Computed values

| Compound | Space group | System | Method | Remark | γ_surf [J/m2] |
|---|---|---|---|---|---|
| intermetallic TaSn2 | P6_222 | (0001) slab, 12.3 Å thick layer | r2SCAN+SOC | doubtful: it includes the strain energy of another functional's geometry | 1.3 |
| intermetallic BaAg2InSn | Imm2 | (010) slab, 9.6 Å thick layer | PBEsol | - | 0.8 |
| potassium thallium bromide (K2TlBr3) | Immm | (010) slab, 9.8 Å thick layer | HSE06 | - | 0.1 |
| intermetallic SrIn8 | I4/mmm | (100) slab, 9.8 Å thick layer | LDA | doubtful: it includes the strain energy of another functional's geometry | 0.4 |
| PbGeTeO6 | P312 | (11-20) surface, 7.7 Å film | PBEsol | - | 1.0 |
| iron boride (FeB2) | P6_3/mmc | (10-10) slab, 4.8 Å thick layer | PBEsol+SOC | - | 2.7 |
| KGaPo2 | I4/mcm | (100) surface, 8.7 Å film | PBEsol | - | 0.2 |
| intermetallic AgZnGa | P3m1 | (11-20) slab, 4.4 Å thick layer | HSE06 | doubtful: it includes the strain energy of another functional's geometry | 0.8 |